First-principles data

Task: estimate the vdW-DF-C09 result for Ba2Ge2AsP3 [C2].
Answer: atomic volume 26.0 Å³/atom